DFT results

crystal; symmetry; case; functional; remark; result; measured
Fe3Sn; P63/mmc; Al substituting for Sn, 1 in 6; GGA-PBEsol; -; "lattice constant a 5.303 Å; cell parameter along the c axis 4.239 Å; mean dopant–neighbour distance over the 12 closest atoms 2.623 Å; relative variation of the volume per atom -2.090 %"; -
In2GaAlN4; P2_1, No. 4; neutral Al self-interstitial, 32-atom supercell, elemental reference states; GGA-PBEsol; -; defect formation enthalpy ΔH_f 4.21 eV; -
BiCrO3 (bismuth chromite); R32, No. 155; neutral vacant Bi site, simulation box of 30 atoms; LAK; -; "net spin magnetisation per cell 15 Bohr magnetons; maximum local spin moment 2.916 Bohr magnetons"; -
Al6P2As3Sb; Cm; (010) surface, 18.2 Å film; SCAN; -; E_vac − E_CBM 3.72 eV; -
Si3GeN4O2; P1, No. 1; -; GGA-PBE; -; average volume per atom 12.6 Å³/atom; -
(11-20) Si2CGe surface; P3m1, No. 156; 7.1 Å thick film; LDA; -; E_vac − E_CBM 4.59 eV; -
(11-20) hexagonal molybdenum phosphide surface; -; 11.3 Å thick film; LDA; -; work function φ 4.99 eV; -
CaF2; Fm-3m; (111) surface, 6.2 Å film; HSE; -; E_vac − E_CBM 1.15 eV; -
MgAl2; Cmmm; (010) surface, 18.9 Å film; GGA-PBE; -; work function φ 3.82 eV; -
LaYAl2O6; R32, No. 155; -; LDA; -; "computed maximum bandgap in the neighbourhood of the Fermi energy 4.530 eV; computed HOMO-LUMO energy gap ΔE_HL 4.530 eV"; -
NbW3Se8; Pmm2, No. 25; -; GFN1-xTB (tight binding); -; K_0 54 GPa; -
CsCuCl2Br; Cmcm, No. 63; -; PET-OMat-S (machine-learned potential); -; lowest ω_opt(Γ) (< 0 if imaginary) -27.31 cm^-1; -
HfTiB2; Pmn21; (100) surface, 4.7 Å film; GGA-PBE; -; work function φ 3.72 eV; -
(111) cuprite-type silver oxide surface; -; 8.2 Å thick film; GGA-PBEsol; -; surface energy 0.60 J/m²; -
fluorite-type nickel disilicide; -; -; LDA; -; "electronic DOS in a window of about ±0.2 eV centered on the Fermi energy 0.296 states/eV per atom; average Fermi velocity 6.829 10⁵ m/s"; -
(0001) β-silicon nitride surface; P6_3/m, No. 176; 4.4 Å thick film; optB88-vdW; -; E_vac − E_CBM 4.83 eV; Si3N4 (amorphous): electron affinity = 2.1 eV
B2 AuZn; -; -; r²SCAN; -; electronic DOS in a window of about ±0.4 eV centered on the Fermi energy 0.224 states/eV per atom; -
Mg2Br3Cl; -; freestanding sheet; r²SCAN; -; E_vac − E_CBM 2.77 eV; -
La7RuPdTe2; Cm, No. 8; -; LDA; -; electronic DOS in a window of about ±0.4 eV centered on the Fermi energy 1.034 states/eV per atom; -
BN (boron nitride); Fmm2, No. 42; freestanding sheet, 2L; LDA; -; computed band-gap energy 3.95 eV; BN (hexagonal, P63/mmc): band gap = 5.9 eV (monolayer, 298 K, approximate value)
(110) theta-alumina surface; C2/m, No. 12; 11.4 Å thick film; PBE+D3(BJ); -; E_vac − E_CBM 3.08 eV; Al2O3 (phase not stated): electron affinity = 1 eV
Al2SeS; P-6m2, No. 187; neutral vacant S site, 32-atom supercell, elemental reference states; r2SCAN+rVV10; doubtful: it includes the strain energy of another functional's geometry; defect formation enthalpy ΔH_f 4.31 eV; -
rock-salt TiC; Fm-3m; -; GGA-PBEsol; -; electronic DOS in a window of about ±0.4 eV centered on the Fermi energy 0.159 states/eV per atom; -
(110) Sc2CN surface; P4/mmm, No. 123; 9.2 Å thick film; GGA-PBE; -; work function φ 4.12 eV; -
Bi2Sb2Se3Te3; C2/m, No. 12; freestanding sheet, 1 monolayer; PET-MAD-S 1.6+D3(BJ) (machine-learned potential); -; cleavage energy 0.35 J/m²; -
In2PAs; -; (11-20) film, about 10 Å thick ({110} on the underlying cubic axes); r2SCAN+D3(BJ); -; work function φ 4.65 eV; -
Sn2SiGeO8; P1, No. 1; -; MACE-MPA-0 (machine-learned potential); -; formation energy per atom -1.93 eV/atom; -
ZrTe5 (zirconium pentatelluride); Cmcm, No. 63; Mo-for-Zr substitution, sublattice concentration 1/6; vdW-DF-cx; -; computed HOMO-LUMO energy gap ΔE_HL 0.000 eV; -
SnGeO4; P2_1/c, No. 14; -; LDA; -; average volume per atom 10.3 Å³/atom; -
LaRu2Cd2B; P4/mmm, No. 123; Ag-for-Ru substitution, sublattice concentration 1/8; r²SCAN; -; electronic DOS in a window of about ±0.4 eV centered on the Fermi energy 0.521 states/eV per atom; -
AgAlTe2 (silver aluminum telluride); R-3m, No. 166; neutral Te on the Ag site, 28-atom supercell, elemental reference states; RPBE; doubtful: it includes the strain energy of another functional's geometry; defect formation enthalpy ΔH_f 1.33 eV; -
D022-TiGa3; I4/mmm; (100) surface, 3.8 Å film; GGA-PBEsol; -; surface energy 1.64 J/m²; -